r2SCAN on r2SCAN+rVV10 geometries run on bare Si(100), with buckled dimers (p(2×2)), surface Si atom (bonded to 3 Si, and to O of the adsorbate; 0.5 Å below the adsorbate-free surface's top heavy atom) beside intact adsorbed MeOH, coverage 0.85 per nm² finished: Bader charge of Si (ground state) = 0.13 e, Bader charge of Si (with the core hole, counting its charge) = -0.58 e
r2SCAN meta-GGA run on alpha-quartz silicon dioxide (P3221, trigonal), Si(i), charge +2 finished: Bader charge of Si (one atom 3.2 Å from the defect's centre) = 3.23 e, Bader charge of O (one atom 3.3 Å from the defect's centre) = -1.66 e, Bader charge of Si (one atom 3.4 Å from the defect's centre) = 3.23 e, Bader charge of Si (one atom 3.5 Å from the defect's centre) = 3.23 e, Bader charge of O (mean over 2 atoms 3.8 Å from the defect's centre) = -1.65 e, Bader charge of Si (one atom 4.1 Å from the defect's centre) = 3.21 e